We ran HSE06 hybrid DFT on N on O's site next to Sc on Hf's site in HfO2 (space group Pca21) (charge +3, spin 1/2, on the O site with 3 Hf at a mean 2.10 Å, about C1 symmetry) (remark: the electron may be partly the host's own) and found that its net spin magnetization summed over all Hf sites is 0.02 electrons, its net spin magnetization summed over all N sites is 0.57 electrons, its net spin magnetization summed over all O sites is 0.40 electrons and its net spin magnetization summed over all Sc sites is 0.01 electrons. We ran r2SCAN on HSE06 geometries on antimony replacing hafnium (SbHf) in ordered Hf₀.₅Zr₀.₅O₂ (space group Pc) (polar orthorhombic, layer-by-layer Hf/Zr ordering on (001), defect charge 0, total spin 1/2, defect point group ≈ C1) (remark: this charge is never the stable one) and found that its net spin magnetization summed over all Hf sites is 0.02 electrons, its net spin magnetization summed over all O sites is 0.61 electrons, its net spin magnetization summed over all Sb sites is 0.33 electrons and its net spin magnetization summed over all Zr sites is 0.04 electrons.